DFT results

Q: What does DFT (r2SCAN) give for a neutral Ge vacancy in La$_{2}$GeS$_{5}$ in Pbam (calculated in a cell of 32 atoms)?
A: The theoretical gap between filled and empty levels is 0.000 eV.

Task: estimate the DFT (r2SCAN) result for the (10-10) surface of RhZn2Al6 in P-62m (12.3 Å film).
Answer: surface energy 0.9 J/m²

Q: What does MS1 give for GaHf$_{2}$C in R3m?
A: The density of states within about 0.4 eV of the Fermi level is 0.318 states/eV per atom.

Q: What does optB88-vdW give for NiCrCaAs$_{2}$ in I$\bar{4}$m2?
A: The density of states within about 0.4 eV of the Fermi level is 0.596 states/eV per atom, the spin polarisation near the Fermi level is 27.10 % and the largest spin moment on one atom is 2.191 μB.

Q: What does PET-MAD-S 1.6 (machine-learned potential) give for the (100) surface of ZrTi3Ge2 in I4mm (3.7 Å film)?
A: The surface energy is 2.1 J/m².

Q: What does DFT-PBEsol give for a neutral H interstitial in Mg10LaPd2 in P-1 (26-atom cell) (remark: doubtful: it relaxed to a cell whose proportions differ from the given one's by over 8%)?
A: The density of states within about 0.4 eV of the Fermi level is 0.485 states/eV per atom.

Task: estimate the hybrid DFT (HSE06) result for SnIn$_{6}$Ba$_{2}$(11$\bar{2}$0) in P$\bar{3}$m1 (t$_{film}$ = 13.5 Å).
Answer: density of states within about 0.2 eV of the Fermi level 0.361 states/eV per atom

Task: estimate the rVV10 result for a sheet of HfZrVS6 in P312 (2 layers).
Answer: net moment 0.1 μB per atom

Q: What does DFT (r2SCAN) give for GdRbTe$_{4}$(100) in P4/nbm (t$_{film}$ = 10.1 Å)?
A: The ionization potential is 4.7 eV.

Q: What does DFT (LDA) give for Ta substituting for Sc (next to 3 N) in Sc$_{8}$CN$_{3}$ in R$\bar{3}$m (substituted fraction x = 1/16)?
A: The density of states within about 0.4 eV of the Fermi level is 0.700 states/eV per atom.

Task: estimate the DFT-PBEsol result for Na$_{2}$RbH$_{3}$ in Immm.
Answer: shear modulus (Hill average) 13.03 GPa, Young's modulus (Hill average) 31.57 GPa, Poisson's ratio (Hill average) 0.212, longitudinal speed of sound in a polycrystal 4.131 km/s and transverse speed of sound in a polycrystal 2.498 km/s

Task: estimate the DFT (r2SCAN) result for a neutral Nb vacancy (site 5 of 7) in TaNb15 in Cmmm (32-atom cell).
Answer: density of states within about 0.4 eV of the Fermi level 1.347 states/eV per atom

Task: estimate the DFT-PBEsol result for a neutral B vacancy (site 1 of 3) in ScNbB3 in Cmcm (50-atom cell).
Answer: density of states within about 0.4 eV of the Fermi level 0.316 states/eV per atom

Q: What does hybrid DFT (HSE06) give for a (010) film of Y2Ni2Sn (about 11 Å thick)?
A: The theoretical band gap is 0.0 eV.

Q: What does r2SCAN+D3(BJ)-ATM give for a neutral O interstitial in MgZnGa4O8 in C2/m (28-atom cell)?
A: The theoretical widest gap near the Fermi level is 2.496 eV and the theoretical gap between filled and empty levels is 2.496 eV.
Measurements on undoped Zn0.5Mg0.5Ga2O4 (alloy, spinel, Fd-3m) find an optical gap of 4.75 eV (single crystal, pseudo-direct, optical absorption).

Task: estimate the r2SCAN+rVV10 result for Ta substituting for W (next to 6 Te) in W2STe3 in P-3m1 (1 in 12).
Answer: theoretical gap between filled and empty levels 0.000 eV

Q: What does DFT-PBEsol give for a neutral S vacancy (site 1 of 2) in Zn4S3Te in P-4m2 (32-atom cell, from the pure elements)?
A: The defect formation energy is 3.7 eV.

Task: estimate the LAK result for Hg substituting for In in beta-InSe (substituted fraction x = 1/16) (remark: doubtful: the moment doesn't fit the electron count, so bands are partly filled on this k-mesh).
Answer: net spin moment of the cell 0.518 μB and largest spin moment on one atom 0.037 μB

Q: What does hybrid DFT (HSE06) give for the (11-20) surface of SrMg2P2 in P-3m1 (12.8 Å film)?
A: The theoretical smallest direct gap is 2.343 eV.

Q: What does BEEF-vdW give for N substituting for C in V$_{4}$C$_{2}$PS in P$\bar{6}$m2 (substituted fraction x = 1/8)?
A: The density of states within about 0.4 eV of the Fermi level is 0.679 states/eV per atom.

Task: estimate the DFT (r2SCAN) result for SnBaS$_{3}$ in Pnma (remark: doubtful: it includes the strain energy of another functional's geometry).
Answer: energy of formation -1.3 eV per atom

Q: What does DFT (r2SCAN) give for ZrPbF$_{6}$(110) in Cmme (t$_{film}$ = 12.5 Å)?
A: The electron affinity is 3.0 eV.

Task: estimate the PET-OMat-S (machine-learned potential) result for IrMn$_{2}$Hf$_{3}$(101) in P4/mmm (t$_{film}$ = 12.0 Å).
Answer: surface energy 2.2 J/m²

Task: estimate the DFT-PBEsol result for antifluorite Mg$_{2}$C.
Answer: energy of formation 0.2 eV per atom

Q: What does HSE12s give for an ultrathin sheet of GeI$_{2}$ in P$\bar{3}$m1 (4 monolayers)?
A: The theoretical smallest direct gap is 2.671 eV.

Task: estimate the DFT (LDA) result for a (100) thin film of Al$_{3}$Ag$_{5}$ (~9 Å thick ({103} of the parent tetragonal lattice)).
Answer: density of states within about 0.2 eV of the Fermi level 0.335 states/eV per atom

Task: estimate the DFT-PBEsol result for CdFrP in P4/nmm.
Answer: energy of formation -0.3 eV per atom

Q: What does DFT (LDA) give for a (101) thin film of Ga$_{3}$Zr$_{5}$ (around 7 Å in thickness)?
A: The density of states within about 0.2 eV of the Fermi level is 1.280 states/eV per atom.

Q: What does MACE-MPA-0 (machine-learned potential) give for AlMnSi in P4/nmm?
A: The elastic constant C44 is 49.33 GPa, the Poisson's ratio (Hill average) is 0.303, the longitudinal speed of sound in a polycrystal is 6.620 km/s, the transverse speed of sound in a polycrystal is 3.521 km/s and the elastic Debye temperature is 485.9 K.

Q: What does DFT-PBEsol give for Ca$_{4}$O$_{3}$F$_{2}$ in C2/m?
A: The shear modulus (Hill average) is 43.72 GPa, the Young's modulus (Hill average) is 111.5 GPa, the Poisson's ratio (Hill average) is 0.275, the longitudinal speed of sound in a polycrystal is 6.825 km/s and the transverse speed of sound in a polycrystal is 3.804 km/s.

Q: What does DFT (r2SCAN) give for Ti substituting for Nb in Nb3Rh in Pm-3n (1 in 24)?
A: The lattice constant a is 5.142 Å, the mean distance from the doped site to its 14 nearest neighbours is 2.978 Å and the change in volume per atom is -0.374 %.

Task: estimate the r2SCAN+rVV10 result for AgPd$_{6}$Mn$_{2}$(001) in C2/m (t$_{film}$ = 7.8 Å) (remark: not the ground state).
Answer: net moment 1.1 μB per atom